Simulation summary

The reaction HfCp(NMe2)3 → Hf(C5H5)(NMe2)2* + NMe2* (HfCp(NMe2)3 = (cyclopentadienyl)tris(dimethylamido)hafnium) at a full inhibitor layer of methanesulfonic acid (bound by MeSO3H → CH3SO3* + ½ H2; 5.7 per nm²) on pristine Ru(0001) (lateral cell area: 1.57 nm²) was studied in r²SCAN+rVV10 (remark: not checked against measurements; a structure isn't fully relaxed; an inhibitor lifts off the surface, over an unknown barrier; from a constrained structure, not a true saddle; includes a rearrangement of the surface; the inhibitors move aside, over an unknown barrier), where its apparent activation energy relative to the separated reactants equals 4.00 eV, its ΔE‡ (from the adsorbed state) equals 4.76 eV and its shift of the transition-state energy by the inhibitor, inhibited less uninhibited surface, each at its best site equals 6.48 eV.
Within r²SCAN+rVV10, the reaction Ru(tmm)(CO)3 → Ru(tmm)(CO)3* (between the inhibitors; Ru(tmm)(CO)3 = tricarbonyl(trimethylenemethane)ruthenium) at a full inhibitor layer of ethanol (bound by EtOH → C2H5O* + ½ H2; 6.7 per nm²), less one molecule per cell, on bare W(110) (1.48 nm² cell) (remark: not checked against measurements; a structure isn't fully relaxed; the inhibitors move aside, over an unknown barrier; the reference layer relaxed to a lower form; the top may be a constrained point on the way into the layer) is found to have an apparent activation energy relative to the separated reactants of 0.84 eV and a ΔE‡ (from the adsorbed state) of 1.26 eV.
The reaction [C6H3N3]H* + RuO4 → [C6H3N3]ORuO2(OH)* at a full inhibitor layer of benzotriazole (bound by benzotriazole + NH2* → C6H4N3* + NH3; 3.4 per nm²), less one molecule per cell, on amorphous Si3N4 with surface densities of 4.3 NH2 and 4.3 NH per nm² (lateral cell area: 1.16 nm²) was studied in optB88-vdW//r²SCAN+rVV10 (remark: not checked against measurements; its edge-sharing tetrahedra may be unusually reactive; one patch of a glass that a learned potential made; the slab has a lower form), where its apparent activation energy relative to the separated reactants equals 0.33 eV, its ΔE‡ (from the adsorbed state) equals 1.14 eV and its reaction energy from the separated reactants to the adsorbed products equals -1.29 eV.
Within optB88-vdW//r²SCAN+rVV10, the reaction [C4H10O2Si]H* + HfCl4 → [C4H10O2Si]HfCl3* + HCl at a full inhibitor layer of butyltrihydroxysilane (bound by Si(nBu)(OH)3 + H* → SiC4H11O2* + H2O; 2.8 per nm²) on amorphous SiO2 with 4.1 OH/nm² (lateral cell area: 1.45 nm²) (remark: not checked against measurements; one patch of a glass that a learned potential made; the slab has a lower form) is found to have an apparent activation energy relative to the separated reactants of -0.93 eV, a ΔE‡ (from the adsorbed state) of 0.69 eV, a reaction energy from the separated reactants to the adsorbed products of -1.12 eV and an overall energy change of reaction from isolated reactants to isolated products of -0.68 eV.
The reaction O-[C3H7Cl2Si]* + MoCl5 → O-MoCl4* + [C3H7Cl2Si]Cl at a full inhibitor layer of trichloro(propyl)silane (bound by Si(nPr)Cl3 + H* → SiC3H7Cl2* + HCl; 2.7 per nm²), less one molecule per cell, on amorphous Al2O3 with 7.2 OH/nm² (lateral cell area: 1.11 nm²) was studied in rev-vdW-DF2//r²SCAN+rVV10 (remark: not checked against measurements; an unconfirmed saddle; one patch of a glass that a learned potential made; the slab has a lower form), where its apparent activation energy relative to the separated reactants equals 0.37 eV and its ΔE‡ (from the adsorbed state) equals 1.52 eV.
The reaction O-H* + MoCl5 → O-MoCl4* + HCl at a full inhibitor layer of ethanol (bound by EtOH + OH* → C2H5O* + H2O; 3.4 per nm²) on native oxide of molybdenum, modeled as amorphous MoO3 with 4.1 OH per nm² (lateral cell area: 1.46 nm²) was studied in HSE06-D3(BJ)//r²SCAN+rVV10 (remark: not checked against measurements; from a constrained structure, not a true saddle; one patch of a glass that a learned potential made; the products lie above the transition state), where its apparent activation energy relative to the separated reactants equals -0.38 eV and its shift of the transition-state energy by the inhibitor, inhibited less uninhibited surface, each at its best site equals -0.26 eV.
The reaction Ru(tmm)(CO)3 → Ru(tmm)(CO)2* + CO (Ru(tmm)(CO)3 = tricarbonyl(trimethylenemethane)ruthenium) at a full inhibitor layer of acetylacetone (enol) (bound by Hacac + OH* → C5H7O2* + H2O; 3.1 per nm²), less one molecule per cell, on amorphous Ta2O5 with 4.7 OH/nm² (lateral cell area: 1.27 nm²) was studied in ωB97M-V//r²SCAN+rVV10 (remark: not checked against measurements; an unconfirmed saddle; one patch of a glass that a learned potential made; the slab has a lower form), where its apparent activation energy relative to the separated reactants equals 0.58 eV, its ΔE‡ (from the adsorbed state) equals 1.46 eV and its shift of the transition-state energy by the inhibitor, inhibited less uninhibited surface, each at its best site equals -0.06 eV.
Within rev-vdW-DF2//r²SCAN+rVV10, the reaction Mo(cht)(CO)3 → MoC10H8O3* (in which its C bonds to the surface's N; Mo(cht)(CO)3 = tricarbonyl(cycloheptatriene)molybdenum) on bare TiN(100) slab (lateral cell area: 1.16 nm²) (remark: r2SCAN+rVV10 missed its lab check on barriers) is found to have an apparent activation energy relative to the separated reactants of -0.56 eV.
The reaction RuO4 → RuO3* + O* at a full inhibitor layer of ethanethiol (bound by EtSH → C2H5S* + ½ H2; 6.1 per nm²), less one molecule per cell, on pristine Cu(111) (lateral cell area: 1.48 nm²) was studied in r²SCAN+rVV10 (remark: not checked against measurements; from a constrained structure, not a true saddle), where its apparent activation energy relative to the separated reactants equals -2.47 eV, its ΔE‡ (from the adsorbed state) equals 0.55 eV and its shift of the transition-state energy by the inhibitor, inhibited less uninhibited surface, each at its best site equals 0.34 eV.